Computed values

compound, space group, case, method, remark, result, lab value
NbGeSb, P4/nmm, "(100) surface, 5.5 Å film", DFT-PBE, -, work function 4.4 eV, -
Sc2In2AlN5, C2/m, "neutral In vacancy, 30-atom cell", DFT-PBEsol, "doubtful: the moment doesn't fit the electron count, so bands are partly filled on this k-mesh", net μ_spin per cell 0.821 μ_B; maximum atom-resolved spin moment 0.073 μ_B, -
NiSi2, Fm-3m, -, DFT (LDA), -, mean density of states in a window of roughly ±0.2 eV centred on E_F 0.305 states/eV per atom; mean Fermi speed 6.974 10⁵ m/s, -
rocksalt rubidium fluoride(001), Fm-3m, 17.2 Å thick, DFT-r2SCAN, doubtful: it includes the strain energy of another functional's geometry, surface energy γ 0.2 J m⁻², -
WMo3, Cmmm, "(010) surface, 4.4 Å film", DFT-PBEsol, -, avg. NN distance r_NN 2.548 angstrom; slab thickness between the outermost nuclei 2.055 angstrom; shortest nearest-neighbor distance 2.507 angstrom, -
hcp copper(0001), P63/mmc, 10.3 Å thick, EAM (force field), -, surface energy γ 1.2 J m⁻², Cu (Fm-3m): mean surface energy = 1.75 J/m² (in ultra high vacuum or helium)
rock-salt BaO, Fm-3m, "(001) surface, 5.5 Å film", DFT-PBEsol, -, surface energy γ 0.3 J m⁻², -
ordered Al0.25In0.75Sb0.5As0.5, Cmm2, -, DFT-PBEsol, -, formation energy -0.1 eV per atom, -